Simulation summary

When Ti₁₂Nb₆Ir (R3̄, rhombohedral) is calculated with r2SCAN, the mean Bader charge on titanium atoms is 0.67 e, the mean Bader charge on niobium atoms is -0.93 e and the mean Bader charge on iridium atoms is -2.42 e.
We ran r2SCAN on CaAg₂V₄O₁₂ (P4/nbm, tetragonal) and found that its principal EFG component V_zz at the V site is -5.15 ×10²¹ V/m², its asymmetry parameter of the electric field gradient at V is 0.40, its magnitude of e²qQ/h at the V site is 6.48 MHz and its highest pure quadrupole resonance frequency of vanadium is 1.36 MHz.